Computed values

1. rhombohedral GeSi2Sb (space group No. 166): HSE06 theoretical least direct gap 1.26 eV
2. orthorhombic PbICl (space group No. 62): HSE06 theoretical least direct gap 3.61 eV, theoretical band gap with spin-orbit coupling 2.77 eV
3. orthorhombic RhAsSe (space group No. 61): HSE06 theoretical least direct gap 1.55 eV
4. orthorhombic InGaO2 (space group No. 46): HSEsol theoretical least direct gap 1.38 eV, density 6.30 g/cm³, energy above competing phases 191 meV/atom